First-principles data

With LDA, we obtain for the Sn_Ge (q = 0) defect (site 1 of 2) in ordered Sn0.25Ge0.75O2 (space group Cmmm, No. 65) (24-atom simulation cell, with respect to the elemental phases) a defect formation energy of 0.73 eV.
Calculations on the (11-20) surface of YSc2AlN4 (space group R3m) (4.7 Å film) with LDA yield an ionization potential of 3.82 eV.
With revPBE, we obtain for a (10-10) slab of CoZn (space group P6/mmm, No. 191) (15.5 Å slab) (remark: doubtful: it includes the strain energy of another functional's geometry) a surface energy σ of 1.46 J m⁻².
With PBE0, we obtain for 3C-silicon carbide (space group F-43m, No. 216) a theoretical max. energy gap near EF of 2.989 eV and a theoretical HOMO-LUMO energy gap ΔEHL of 2.989 eV. Measurements on SiC (F-43m) find a band gap of 2.23 eV (3C, 298 K, indirect).
With LDA, we obtain for a two-dimensional crystal of BiS4SbSn (space group R3m, No. 160) (2L) (remark: doubtful) a CBM depth below vacuum of 5.51 eV.
With WC, we obtain for the V_Hf (q = 0) defect in ordered Hf0.5Zr0.5N (space group P-3m1, No. 164) (32-atom simulation cell, with respect to the elemental phases) (remark: doubtful: it includes the strain energy of another functional's geometry) a defect formation energy of 4.42 eV.
With LDA, we obtain for a (11-20) slab of CuPt-ordered In0.5Ga0.5Sb (space group R3m, No. 160) (6.8 Å slab) an ionization potential of 4.72 eV.
Calculations on a thin (110)-oriented layer of S4SnZr (approx. thickness: 8 Å, orientation: {100} (parent cubic basis)) with GGA-PBEsol yield a unit-cell edge length a of 7.340 Å, a unit-cell edge length b of 7.340 Å, a nearest-neighbor distance averaged over all atoms of 2.442 Å and a vertical distance between the top and bottom atoms of 5.973 Å.